DFT results

hybrid DFT (HSE06) predicts that a vanadium substitutional on Zr in monoclinic ZrO2 (P21/c) (charge 0, spin 1/2, about C1 symmetry, nucleus: O with 1 V at 1.90 Å and 2 Zr at 2.09 to 2.10 Å, 1.9 Å from the atom with the most spin) has an isotropic ¹⁷O hyperfine coupling a of 3.72 MHz, an axial ¹⁷O hyperfine coupling b (A∥ = a + 2b) of -4.37 MHz, a quadrupole coupling eQVzz/h of ¹⁷O of -2.17 MHz, a field-gradient asymmetry η of 0.49, a net spin on the atom (in its Voronoi cell) of 0.001 electrons and a net s spin on the atom (in its PAW sphere) of -0.001 electrons.
r2SCAN on HSE06 geometries gives a Ni substitutional on Al in α-Al2O3 (charge -2, spin 1/2, about C1 symmetry, nucleus: O with 3 Al at 1.77 to 1.87 Å, 2.37 Å from the atom with the most spin) (remark: in a test radical the isotropic part was over 25% off the all-electron value) an isotropic ¹⁷O hyperfine coupling a of 0.19 MHz and an axial ¹⁷O hyperfine coupling b (A∥ = a + 2b) of -1.51 MHz.
r2SCAN on HSE06 geometries predicts that the W–Si complex (W_Hf–Si_Hf) in baddeleyite-type HfO2 (charge -1, spin 1/2, about C1 symmetry, nucleus: O with 1 Si at 1.70 Å and 2 Hf at 2.13 Å, 5.72 Å from the atom with the most spin) (remark: may be spin-contaminated; in a test radical the isotropic part was over 25% off the all-electron value) has an isotropic ¹⁷O hyperfine coupling a of 33.2 MHz and an axial ¹⁷O hyperfine coupling b (A∥ = a + 2b) of 7.55 MHz.